Simulation summary

crystal	space group	case	functional	remark	E_f [eV]
Ga₂Al	P4/mmm, #123	neutral Al self-interstitial, 54-atom cell, Ga-rich	PBEsol+D3(BJ)	-	0.34
Ca₂MgZn₄Al₃	P-4m2, #115	neutral Ca-on-Al antisite (5-fold site), 30-atom cell, from the pure elements	DFT (PBEsol)	-	1.22
Cd₂HgTe₃	P-4m2, #115	neutral vacant Cd site (site 2 of 3), 24-atom cell, from the pure elements	DFT (PBEsol)	-	2.28
MnNi₃	I4/mmm, #139	neutral Ni-on-Mn antisite, 32-atom cell, Mn-rich	DFT (r2SCAN)	not the ground state	0.66